We ran r2SCAN+rVV10 on cubic LiAg3HfTe4 (lithium silver hafnium telluride) [P-43m] and found that its ρ_calc is 6.33 g/cc, its energy above the lowest-energy combination of other phases is 33 meV atom⁻¹ and its cohesive energy of the solid is 3.61 eV atom⁻¹.
We ran G₀W₀@r2SCAN on wurtzite SiC (start: r²SCAN) and found that its minimum over k of Ec(k) − Ev(k) in r2SCAN-based G0W0 is 5.40 eV and its difference between the direct and fundamental band gaps (G0W0 from r2SCAN) is 1.89 eV. Experiment gives SiC (3C, F-43m) a smallest direct gap of 6.0 eV (298 K).
We ran r2SCAN on the (20-21) facet of hexagonal Fe3GaGe2 (iron gallium germanide) [P6/mmm] and found that its surface formation energy is 1.58 J m-2.
When hexagonal LuAu3Sc2O6 (lutetium gold scandium oxide) [P63/mcm] is calculated with r2SCAN, the magnetic moment per atom is 0.00 μB per atom.